At the DFT-r2SCAN level, the neutral V(Ru) defect (site 2 of 3) in ordered W₀.₅Mo₀.₅Ru₂Ir (Amm2) (32-atom cell) shows an average nearest-neighbor outward relaxation at the defect site of -0.014 Å and a largest host-atom relaxation distance of 0.049 Å.
According to DFT-PBEsol, the neutral Mn(In) defect in MnRh₂In (P4/mmm) (under -1% of biaxial strain in the (001) plane, 32-atom cell) has an average nearest-neighbor outward relaxation at the defect site of -0.030 Å and a largest host-atom relaxation distance of 0.043 Å.
At the DFT-r2SCAN level, the neutral Sb(In) defect (site 4 of 4) in In₂AlAsSb₂ (Pm) (24-atom cell) shows an average nearest-neighbor outward relaxation at the defect site of 0.154 Å and a largest host-atom relaxation distance of 0.425 Å.
At the DFT-r2SCAN level, the neutral V(Zr) defect in Zr₂N (P-3m1) (27-atom cell) shows an average nearest-neighbor outward relaxation at the defect site of 0.154 Å and a largest host-atom relaxation distance of 0.154 Å.
According to DFT-r2SCAN, a neutral P vacancy (site 8 of 8) in In3GaAl4P8 (P3m1) (48-atom cell) has an average nearest-neighbor outward relaxation at the defect site of -0.149 Å and a largest host-atom relaxation distance of 0.459 Å.
At the DFT-HSE06 level, the neutral V(S) defect (site 1 of 3) in Zn₆S₅Se (C222) (24-atom cell) shows an average nearest-neighbor outward relaxation at the defect site of -0.133 Å and a largest host-atom relaxation distance of 0.621 Å.
According to DFT-r2SCAN, the neutral v(V) defect (site 2 of 6) in V₁₆SiC₄ (C2/m) (42-atom cell) (remark: doubtful: a label or description may not fit the structure that was computed) has an average nearest-neighbor outward relaxation at the defect site of -0.031 Å.
At the DFT-r2SCAN level, a neutral Fe-on-C antisite in YScFe2CGe2 (Cm) (28-atom cell) shows an average nearest-neighbor outward relaxation at the defect site of 0.207 Å and a largest host-atom relaxation distance of 0.273 Å.
According to DFT-r2SCAN, a neutral Ta vacancy (site 5 of 7) in Ta7NbN4 (P3m1) (48-atom cell) has an average nearest-neighbor outward relaxation at the defect site of 0.030 Å and a largest host-atom relaxation distance of 0.076 Å.
According to r²SCAN+D3(BJ), the neutral V(Pt) defect (site 1 of 5) in ordered PtS₀.₂Se₁.₆Te₀.₂ (P3m1) (45-atom cell) has an average nearest-neighbor outward relaxation at the defect site of 0.067 Å and a largest host-atom relaxation distance of 0.275 Å.
According to DFT-r2SCAN, the neutral V(Sb) defect (next to 2 Al and 2 Ga) in Ga₄Al₃Sb₇ (R3) (28-atom cell) has an average nearest-neighbor outward relaxation at the defect site of -0.272 Å and a largest host-atom relaxation distance of 0.712 Å.
At the DFT-r2SCAN level, the neutral V(Se) defect (2-fold site) in PbSe₃ (Pnma) (32-atom cell) shows an average nearest-neighbor outward relaxation at the defect site of -0.064 Å and a largest host-atom relaxation distance of 0.484 Å.